A (010)-oriented surface of Ba$_{4}$O$_{10}$Sn$_{3}$ (No. 64) (O-terminated, with Ba and Sn beneath) was studied in DFT (r2SCAN), where its surface energy γ equals 0.70 J/m2.
Within DFT (r2SCAN), a (100)-oriented surface of FLa$_{3}$N$_{4}$Si (No. 62) (NF-terminated, with 2 La beneath) is found to have a surface energy γ of 1.45 J/m2.